Calculated properties

An N atom (bonded to N of the surface) of reacted NF3 (split into N (on N) and 3 × F (on Si)) on bare β-Si3N4(0001) (coverage 0.67 per nm²) was studied in r2SCAN+rVV10 (remark: the surface is metastable, as it has a lower form; other products may be lower), where its d(N_ads–N_surf) equals 1.10 Å and its Δz above the uppermost heavy atom of the adsorbate-free surface equals 1.0 Å. A pair made of substitutional N on the O site and substitutional N on the O site (NO–NO) in bixbyite In₂O₃ (Ia3̄) (C2 geometry, q = +3) was studied in r2SCAN, where its N–N bond length at the defect equals 1.183 Å and its total spin magnetic moment equals 1 Bohr magnetons. Within r2SCAN+rVV10, an N atom (in a molecule with no bond to the surface; bonded to N and 2 C; accepting an H bond from O) of intact adsorbed Me2NNH2 on (101) surface of α-cristobalite SiO₂ with a single-silanol density of 4.9 nm⁻² (adsorbed at an areal density of 0.61/nm²) is found to have a N-N bond distance of 1.43 Å, a d_N-C of 1.46 Å, a hydrogen-bond distance to the H of the donor O–H group of 1.72 Å and a Δz above the uppermost heavy atom of the adsorbate-free surface of 1.9 Å.